slab model of the orthorhombic Pca21 ZrO2 (100) surface (free-standing, 6 cation layers), polar axis c, 1×2 cell, bare, doped with 2 N for O and 1 O vacancy per 51 Å² cell, dopants in the second cation layer by r²SCAN+rVV10 (remark: not checked against measurements; the doped film is only metastable; the k-mesh can miss a band edge) -> vacuum level on the side nearer the dopants minus the valence band edge energy 7.30 eV, ionization energy (IE) on the side opposite the dopants 7.12 eV, electron affinity (EA) at the face closest to the dopants 3.75 eV, depth of the conduction band minimum below the vacuum level of the far face 3.57 eV, calculated band gap E_g (counting any surface states) 3.55 eV
rutile phase of TiO2, (111) film clamped to the lattice of WO2, space group C2/c, the ideal rutile cell's axes a ≤ b, single domain at 0 K and fixed strain by r²SCAN+rVV10 with PBEsol's Born charges and ε∞ (remark: this method missed its lab check; undoped rutile TiO2 comes out much too soft) -> mean static relative permittivity 90.2, zero-frequency dielectric constant for E ⊥ film plane 98.0, static dielectric tensor component ε_aa 67.8, static dielectric tensor component ε_bb 67.8, total (ionic + electronic) dielectric constant in the c direction 135
β-Ga2O3 (010) facet (fluorinated, rearranged, F in terminal and bridging positions) after an areal HF uptake of 2.9 nm⁻², removal of one surface atom as GaF3(g), 1.37 nm² surface cell by RPBE//r²SCAN+rVV10 (remark: not checked against measurements; a rebuilt layer, which a real surface needn't reach; an upper bound) -> lowest-energy removal cost among the sites examined, any ligands taken off the surface 1.43 eV
InAs (F-43m, no. 216), (111) intrinsic stacking fault, 3% out-of-plane tensile strain, with work against the resulting constant stress counted in the energy by HSE06 on r²SCAN geometries (remark: not checked against measurements; the cell has little or no gap) -> planar fault energy 22.2 mJ/m²
amorphous Al2O3 with a surface OH density of 7.2 nm⁻², C atom (in C12H31N4W; bonded to 3 H and N; 0.9 Å above the adsorbate-free surface's top heavy atom) of reacted W(NtBu)2(NMe2)2 (turned into C12H31N4W (with H from the slab, on O)), surface coverage 0.45 nm⁻² by HSE06 ΔSCF on r²SCAN+rVV10 geometries (remark: its lab check passed, but had no case like this; one small patch, and a learned potential made the glass; the surface is metastable, as it has a lower form; other products may be lower) -> C 1s XPS binding energy referred to the vacuum level of the surface before adsorption and calibrated to a single measured peak 291.59 eV
clean Ru(0001), reaction C5H9O2* → C5H9O* + O* at a full inhibitor layer of pivalic acid (bound by tBuCOOH → C5H9O2* + ½ H2; 3.8 per nm²), 1.57 nm² supercell by transition-state theory on rev-vdW-DF2//r²SCAN+rVV10 (remark: r2SCAN+rVV10 missed its lab check on layers' densities and losses) -> log10 of the forward reaction rate constant in s⁻¹, T = 250 °C 5.2
bare W(110), dimethylbis(methylcyclopentadienyl)hafnium adsorbed, 1.13 nm² cell, gas at 10 Pa by transition-state theory on rev-vdW-DF2//r²SCAN+rVV10 (remark: this method missed its lab check on desorption; crowded by its periodic images; the adsorbed molecule has a nearly broken bond) -> log10 of the equilibrium fractional coverage of the molecular (non-dissociated) precursor state at 250 °C, ignoring its reactions 0.0
monoclinic HfO2 (P21/c), La on Hf's site next to a vacancy of O, on the O site with 3 Hf neighbours at a mean 2.08 Å, net spin 1 μB at charge +2 and 0 μB at charge +1 by DD-r²SCAN + one-dimensional multiphonon theory with HSE06 coupling (remark: the host also self-traps holes; from an extrapolated curve; such values missed their lab check badly, and real capture can be far faster) -> σ_p (direct multiphonon, 300 K, q = +1) 2.1e-17 cm²
surface reaction Rh(CH2CHCH2)(CO)(a) → Rh(CH2CHCH2)(a) + CO(a) on Si-terminated MnP-structured RhSi(011) (axes b < a < c) by harmonic transition-state theory on r²SCAN+rVV10//rev-vdW-DF2 (remark: the same calculation in rev-vdW-DF2 missed its lab check on barriers; only an estimate, as no saddle converged) -> log10 of the forward rate constant in s⁻¹ at 200 °C -4.5, log10 of the forward rate constant in s⁻¹ at 300 °C -1.5, log10 of the forward rate constant in s⁻¹ at 400 °C 0.5, common logarithm of the rate constant of the back reaction in s⁻¹ per site, at 300 °C and unit coverages 2.9
gaseous ZrCl2Br2, name: dibromodichlorozirconium by ωB97M-V//ωB97X-D3(BJ) -> proportion of Zr 4d character in the extra electron's orbital in the optimised anion structure 70 %, proportion of Br 4p character in the extra electron's orbital in the optimised anion structure 9 %, proportion of Cl 3p character in the extra electron's orbital in the optimised anion structure 7 %, proportion of Zr 5s character in the extra electron's orbital in the optimised anion structure 5 %, fraction of the relaxed anion's excess-electron orbital outside the occupied free-atom shells 8 %, RMS radius of the excess-electron orbital in the relaxed anion 1.7 Å
Cu substituting for Al at the Σ3 (111)[1-10] symmetric tilt grain boundary in CsCl-type NiAl, solute coverage of 3.52 nm⁻² by DFT (r2SCAN) (remark: the solute's site lies off the boundary plane) -> shortest copper-nickel distance 2.36 Å, shortest copper-aluminum distance 2.77 Å, q_Bader(Cu solute) -0.13 e, change in grain boundary normal expansion with respect to the clean boundary -0.02 Å
La+Nb co-substituted ZrO2 with the tetragonal P42/nmc structure (cation-site fractions: 3.12% La, 3.12% Nb), zero stress, one Zr30LaNbO64 special quasirandom structure (SQS) by DFT-LDA (remark: the same calculation in r2SCAN+rVV10 missed its lab check) -> relative energy with respect to the ferroelectric Pca2_1 phase 4.6 meV per formula unit
a-InGaZnO4 at a low density of 5.53 g/cm³, Zn atom (bonded to 5 O; to 4 O without the defect; 2.74 Å from the defect) at interstitial H (charge -1; as a hydroxyl; nearest metals Zn at 2.5 Å, Zn at 2.5 Å, Zn at 2.7 Å, Zn at 3.2 Å and Zn at 3.6 Å) by LAK on r²SCAN geometries (remark: such values missed their lab check; a learned potential made the glass; it may ionize in a larger cell; metals trap two of the electrons, and in HSE06 such forms are almost never as stable as charge +1; includes a lasting rearrangement of the glass) -> ⁶⁷Zn quadrupolar coupling constant C_Q -15.3 MHz
gas-phase ion-pair formation e⁻ + BCl3(OMe2) → BCl2(OMe2)⁺ + Cl⁻ + e⁻ by B2GP-PLYP-D3(BJ)//ωB97X-D3(BJ) (remark: not checked against measurements) -> thermodynamic threshold energy at 0 K 6.50 eV
clean Cu(111), reaction C2H5O* → C2H4O + H* at a full inhibitor layer of ethanol (bound by EtOH → C2H5O* + ½ H2; 4.7 per nm²), 1.48 nm² supercell by transition-state theory on r²SCAN+rVV10 (remark: this method missed its lab check on layers' densities and losses) -> log10 of the site-normalized net reaction rate in s⁻¹ at 150 °C, with competing channels neglected 2.8, log10 of the site-normalized net reaction rate in s⁻¹ at 250 °C, with competing channels neglected 4.9, log10 of the site-normalized net reaction rate in s⁻¹ at 350 °C, with competing channels neglected 6.3, log10 of the site-normalized net reaction rate in s⁻¹ at 450 °C, with competing channels neglected 7.4
a-In–Ga–Zn–O with cation ratio In:Ga:Zn = 4:1:1, O atom (bonded to 2 Ga and 1 Zn; 3.52 Å from the defect) at interstitial H (charge +1; as a hydroxyl; nearest metals In at 2.7 Å, In at 2.8 Å, In at 2.9 Å, In at 3.0 Å and In at 3.1 Å) by LAK on r²SCAN geometries (remark: such values missed their lab check; a learned potential made the glass; includes a lasting rearrangement of the glass) -> C_Q(¹⁷O) 4.91 MHz
dissociation of Co(C2H4)⁺ into Co and C2H4⁺ in the gas phase by ωB97M-V//ωB97X-D3(BJ) (remark: not checked against measurements; unsure, as CCSD(T) disagrees) -> fragmentation energy at 0 K 5.05 eV
aqueous [FeCl2(OH)(H2O)]⁻, distorted tetrahedral, quintet by ωB97M-V/SMD//B3LYP-D4 with no outer waters -> IAO-derived charge on the iron atom 1.29 e, average IAO charge per Cl ligand -0.80 e, sum of IAO atomic charges over the OH ligand -0.76 e, aqua ligand charge (IAO) 0.08 e, highest IAO charge on any H atom 0.432 e, unpaired spin population on the Fe atom 3.73
the transition state of the gas-phase reaction Hf(CH3O)(MeCp)2(CH3) + Si(NH2)4 → Hf(MeCp)2(CH3)(NH2) + Si(NH2)3(OCH3), singlet path, step 2 of 2; second reactant: a molecular model of an amino group; surface modeled: silicon nitride by ωB97X-D3(BJ) -> d(Si–O) for the bond formed by the reaction 1.68 Å, Mayer bond order of the Si–O bond formed in the reaction 0.96
solid In(C9H19N2)2Cl (C9H19N2 has SMILES CCC(=NC(C)C)[N-]C(C)C), hypothetical molecular crystal built by substitution into the Al analogue's structure, C2/c, 2 f.u. per primitive cell by PBE0-D4//rev-vdW-DF2 (remark: the same calculation in rev-vdW-DF2 missed its lab check on differences between like compounds) -> static sublimation energy without vibrational contributions 111.6 kJ mol⁻¹, subl. enthalpy (298 K, ΔE_static − 2RT approximation) 106.7 kJ mol⁻¹, ΔE_disp (D4 part of the static sublimation energy) 125.2 kJ mol⁻¹
gas-phase dissociation ScH(NHMe)2⁻ → Sc(NHMe)2 + H⁻ by ωB97M-V//ωB97X-D3(BJ) (remark: not checked against measurements) -> fragmentation energy at 0 K 2.63 eV
gas-phase reaction Fe(C2H4)(CO)4 → Fe(C2H4)(CO)3 + CO by ωB97M(2)//PBE0-D3(BJ) (remark: this method missed its lab check; far from the other functionals; a ground state's spin is unsure) -> bond strength as the dissociation enthalpy at T = 298 K 259.6 kJ mol⁻¹
(32-54) twin interface in MoP (WC type) by DFT (r2SCAN) (remark: not checked against measurements) -> interfacial work of separation 2.67 J/m^2
In2O3 in the amorphous phase, O atom (bonded to 4 In; 3.17 Å from the defect) at an O vacancy holding one H (charge +1; as H on metal; the missing O was bonded to 3 In; nearest metals In at 1.9 Å, In at 2.3 Å, In at 2.4 Å, In at 3.4 Å and In at 4.0 Å) by LAK on r²SCAN geometries (remark: such values missed their lab check; a learned potential made the glass) -> C_Q(¹⁷O) 1.17 MHz